Computed values

When Rb<sub>3</sub>Al<sub>2</sub>As<sub>3</sub> [P2<sub>1</sub>/m, monoclinic] is calculated with hybrid DFT (HSE06), the theoretical electronic band gap is 2.06 eV.
When Zr<sub>4</sub>CoSi [P4/mcc, tetragonal] is calculated with DFT (r2SCAN), the plasma frequency is 2.54 eV, the rms electron group velocity at E<sub>F</sub> is 2.29 ×10⁵ m/s, the resistivity–mean free path product (ρλ) is 19.5 ×10⁻¹⁶ Ω m², the minimum unscreened plasma frequency is 2.26 eV, the largest intraband plasma frequency is 3.03 eV and the resistivity × MFP along the best axis is 14.5 ×10⁻¹⁶ Ω m².